DFT results

[vdW-DF3-opt1] LaPd2Ga in P63/mmc, (10-10) surface, 3.8 Å film: work function = 3.44 eV
[DFT (PBEsol)] RhAuSn2(10-10) slab in #164, 10.8 Å thin film: work function = 4.37 eV
[SCAN+rVV10] CaScB4(11-20) slab in #191, 9.5 Å thin film: work function = 3.14 eV
[hybrid DFT (HSE06)] Nb2CrRuN2(110) slab in #99, 8.5 Å thin film: work function = 3.69 eV
[hybrid DFT (HSE06)] TaTcIrAl in F-43m, (110) surface, 6.5 Å film: work function = 4.66 eV
[DFT (PBEsol)] AuZn2Ga, (110) surface slab, ~7 Å thick: work function = 4.49 eV
[hybrid DFT (HSE06)] Ti3WAl2C2(11-20) slab in #156, 6.0 Å thin film: work function = 3.46 eV
[hybrid DFT (HSE06)] SrCaRhGa(11-20) slab in #160, 6.4 Å thin film: work function = 3.02 eV
[HSE12s] Cu5Zn2Al(100) slab in #139, 7.4 Å thin film: work function = 4.26 eV
[r2SCAN+D3(BJ)] HfZr2TiN4(010) slab in #12, 7.9 Å thin film: work function = 3.21 eV
[DFT (r2SCAN)] Y4Al2O(100) slab in #139, 6.8 Å thin film: work function = 2.91 eV
[AM05] Hf6N5(110) slab in #12, 13.7 Å thin film: work function = 2.87 eV
[DFT (PBEsol)] La6CuSe5(010) slab in #12, 12.7 Å thin film: work function = 2.72 eV
[DFT (r2SCAN)] TiNi3Zn2(110) slab in #123, 5.8 Å thin film: work function = 4.40 eV
[DFT (r2SCAN)] Nb5In(101) slab in #123, 9.6 Å thin film: work function = 3.56 eV
[MS1] BaSrAl2(110) slab in #63, 13.1 Å thin film: work function = 2.68 eV
[hybrid DFT (HSE06)] HfCoGe(100) slab in #62, 9.6 Å thin film: work function = 4.78 eV
[DFT (PBEsol)] DyAl, (110) surface slab, t ≈ 10 Å, outermost Dy atoms replaced with Lu: work function = 3.83 eV
[vdW-DF3-opt1] Sc2ZrO in P63/mmc, (10-10) surface, 13.6 Å film: work function = 3.18 eV
[hybrid DFT (HSE06)] ScAgCuIn(110) slab in #216, 13.8 Å thin film: work function = 4.10 eV
[optB88-vdW] PdAg4Sn(010) slab in #12, 8.5 Å thin film: work function = 4.64 eV
[hybrid DFT (HSE06)] CrB (chromium monoboride), (100) surface slab, ~9 Å thick: work function = 4.32 eV
[DFT (r2SCAN)] CaCoSb2 in P4/nmm, (100) surface, 8.5 Å film: work function = 4.03 eV
[HISS] HfCoSi3 in Cmmm, (100) surface, 7.6 Å film: work function = 4.79 eV